{"compound": "PdF4", "space_group": "R-3", "method": "DFT-r2SCAN", "formation energy [eV/atom]": -1.25}
{"compound": "Mn2FeCl6", "space_group": "#18", "method": "r²SCAN+U", "formation energy [eV/atom]": -1.47}
{"compound": "stannite-type CuZn2InSe4", "method": "r²SCANh", "formation energy [eV/atom]": -0.76}
{"compound": "RbMoN2", "space_group": "#166", "method": "DFT-PBE", "formation energy [eV/atom]": -0.04}
{"compound": "AgCuS2", "space_group": "I-42d", "method": "r²SCAN+rVV10", "formation energy [eV/atom]": -0.08}
{"compound": "Pb3BiO4F", "space_group": "#99", "method": "rev-vdW-DF2", "formation energy [eV/atom]": -1.40}
{"compound": "SrPbMnO4", "space_group": "#127", "method": "r²SCAN+rVV10", "formation energy [eV/atom]": -2.21}
{"compound": "KTcAuH9", "space_group": "Imm2", "method": "DFT-r2SCAN", "formation energy [eV/atom]": -0.07}
{"compound": "Rb2Ag2SiTe4", "space_group": "#13", "method": "r²SCAN+rVV10", "formation energy [eV/atom]": -0.58}
{"compound": "Cs3Lu2Mg2Cl13", "space_group": "#5", "method": "r²SCAN+rVV10", "formation energy [eV/atom]": -2.44}
{"compound": "Rb3CuC4", "space_group": "#12", "method": "DFT-HSE06", "formation energy [eV/atom]": 0.33}
{"compound": "Sn5S2I6", "space_group": "#12", "method": "HSEsol", "formation energy [eV/atom]": -0.51}
{"compound": "yttrium borate", "space_group": "#167", "method": "DFT-r2SCAN", "formation energy [eV/atom]": -3.35}
{"compound": "Rb2ThF6", "space_group": "#189", "method": "DFT-PBE", "formation energy [eV/atom]": -3.58}
{"compound": "KBe2F5", "space_group": "P321", "method": "DFT-PBE", "formation energy [eV/atom]": -3.18}
{"compound": "Na2ZnSnS4", "space_group": "#121", "method": "DFT-r2SCAN", "formation energy [eV/atom]": -0.95}
{"compound": "YMn2As2", "space_group": "P-3m1", "method": "DFT-r2SCAN", "formation energy [eV/atom]": -0.94}
{"compound": "Tl2AgMoF6", "space_group": "#225", "method": "r²SCAN+U", "formation energy [eV/atom]": -2.16}
{"compound": "KIr2SbAs", "space_group": "#129", "method": "DFT-r2SCAN", "formation energy [eV/atom]": -0.44}
{"compound": "(PBrCl3)(I3)", "space_group": "#11", "method": "r²SCAN+D4", "formation energy [eV/atom]": -0.42}
{"compound": "LaBe2H7", "space_group": "#92", "method": "r²SCANh", "formation energy [eV/atom]": -0.24}
{"compound": "GdVB4", "space_group": "#65", "method": "DFT-r2SCAN", "formation energy [eV/atom]": -0.72}
{"compound": "Sc2Al7", "space_group": "#12", "method": "DFT-PBE", "formation energy [eV/atom]": -0.28}
{"compound": "parkerite-type Ni3Bi2Se2", "method": "DFT-PBE", "formation energy [eV/atom]": -0.23}
{"compound": "YZnSn", "space_group": "#187", "method": "DFT-r2SCAN", "formation energy [eV/atom]": -0.62}
{"compound": "CdSeO3·H2O", "space_group": "#40", "method": "r²SCAN+D4", "formation energy [eV/atom]": -1.11}
{"compound": "AgTe2Br", "space_group": "#14", "method": "r²SCAN+rVV10", "formation energy [eV/atom]": -0.23}
{"compound": "TmBe2Ge2", "space_group": "#139", "method": "DFT-r2SCAN", "formation energy [eV/atom]": -0.30}
{"compound": "Cs5GdO4", "space_group": "#82", "method": "DFT-PBE", "formation energy [eV/atom]": -1.60}
{"compound": "CsInO2", "space_group": "C2/c", "method": "DFT-r2SCAN", "formation energy [eV/atom]": -1.56}
{"compound": "CaAlH5", "space_group": "C2/c", "method": "DFT-PBE", "formation energy [eV/atom]": -0.23}
{"compound": "KNiO2", "space_group": "#122", "method": "DFT-r2SCAN", "formation energy [eV/atom]": -1.16}